We ran DFT (r2SCAN) on ordered In0.5Ga0.5As (space group Pmm2, orthorhombic) and found that its atomic volume is 21.0 A^3/atom.